Computed values

With r²SCAN+rVV10, we obtain for 2H-WSe2 (P63/mmc) with Re on 4.17% of the W sites (6.7×10²⁰ cm⁻³) (bulk layered crystal, periodic array of neutral dopants, at the undoped r2SCAN+rVV10 lattice, site symmetry mm2) (remark: not checked against measurements; another form is close in energy, and other methods may prefer it) a mean nearest-neighbor distance of Re of 2.518 Å, a shortest nearest-neighbor distance of Re of 2.481 Å, a longest nearest-neighbor distance of Re of 2.537 Å, a displacement of Re from the lattice site of 0.16 Å, a magnetic moment per dopant of 0.95 μB and a mean nearest-neighbor distance of the replaced atom in the undoped host of 2.533 Å.
Calculations on 2H-MoSe2 (P63/mmc) with Re on 12.5% of the Mo sites (2.0×10²¹ cm⁻³) (bulk layered crystal, periodic array of neutral dopants, at the undoped r2SCAN+rVV10 lattice, site symmetry -6m2) with r²SCAN+rVV10 (remark: not checked against measurements) yield a mean nearest-neighbor distance of Re of 2.510 Å, a displacement of Re from the lattice site of 0.00 Å and a mean nearest-neighbor distance of the replaced atom in the undoped host of 2.530 Å.
Calculations on 2H-MoS2 (P63/mmc) with Re on 12.5% of the Mo sites (2.3×10²¹ cm⁻³) (bulk layered crystal, periodic array of neutral dopants, at the undoped r2SCAN+rVV10 lattice, site symmetry -6m2) with r²SCAN+rVV10 (remark: not checked against measurements) yield a mean nearest-neighbor distance of Re of 2.386 Å, a displacement of Re from the lattice site of 0.00 Å and a mean nearest-neighbor distance of the replaced atom in the undoped host of 2.405 Å.